Computed values

At the HSE06 on r2SCAN geometries level, an O atom (bonded to 1 In and 2 Ga; to 1 In, 2 Ga and 1 Zn without the defect; 2.89 Å from the defect) at an O vacancy (charge +2; the missing O was bonded to 2 Ga and 1 Zn; nearest metals Ga at 2.5 Å, Ga at 2.9 Å, Zn at 3.0 Å, Ga at 3.6 Å and In at 3.8 Å) in amorphous InGaZnO4 with a low mass density of 4.75 g cm⁻³ (remark: such values missed their lab check; a learned potential made the glass) shows a C_Q (e²qQ/h) of ¹⁷O of -3.90 MHz.

According to HSE06 on r2SCAN geometries, an O atom (bonded to 2 In and 1 Ga; 2.41 Å from the defect) at interstitial H (charge -1; as H on metal; nearest metals Ga at 1.5 Å, In at 2.3 Å, In at 2.9 Å, In at 3.1 Å and In at 3.3 Å) in amorphous In-Ga-Zn-O (In:Ga:Zn = 2:1:1) (remark: such values missed their lab check; a learned potential made the glass; usually not the lowest form at this charge; includes a lasting rearrangement of the glass) has a C_Q (e²qQ/h) of ¹⁷O of 6.24 MHz.